Calculated properties

r²SCAN+D3(BJ)-ATM predicts that a (100)-oriented surface of zircon-type lutetium orthovanadate (10.5-Å-thick slab) has an ionization potential of 7.69 eV.
rev-vdW-DF2 gives a neutral S-site vacancy (V_S) (site 1 of 3) in hexagonal NbW3S6Se2 (space group P-6m2) (36-atom supercell) a density of states within about 0.4 eV of the Fermi energy of 0.259 states/eV per atom.
SevenNet-0 (machine-learned potential) predicts that a neutral Al-site vacancy (V_Al) (site 1 of 3) in orthorhombic Y4PtAl3 (space group Pmm2) (relative to the pure elements, supercell of 32 atoms) has a defect formation energy of 0.97 eV.
vdW-DF-cx gives a neutral native P interstitial (P_i) in hexagonal PdMoP2 (space group P63/mmc) (relative to the pure elements, supercell of 32 atoms) (remark: doubtful: it includes the strain energy of another functional's geometry) a defect formation energy of 2.36 eV.
r2SCAN gives a (100)-oriented surface of monoclinic YHOSe (space group P21/m) (5.1-Å-thick slab) a CBM depth below vacuum of 2.65 eV.
PET-OMat-S (machine-learned potential) predicts that a (110)-oriented surface of tetragonal ordered RuGe0.25Si0.75 (space group P4/mmm) (4.1-Å-thick slab) has a γ_surf of 1.64 J m⁻².
PBEsol gives O incorporated on the F sublattice (O_F) (site 3 of 3) in triclinic In2F3 (space group P-1) (1/18 substitution) a unit-cell parameter a of 4.364 Å, a b of 6.046 Å, a c of 8.348 Å, an average of the 5 shortest interatomic distances from the doping site of 2.340 Å and a lattice volume change on a per-atom basis of 4.021 %.
HISS predicts that a (110)-oriented surface of tetragonal Co2PdNi2 (space group I4/mmm) (7.2-Å-thick slab) (remark: doubtful: it includes the strain energy of another functional's geometry) has a γ_surf of 1.19 J m⁻².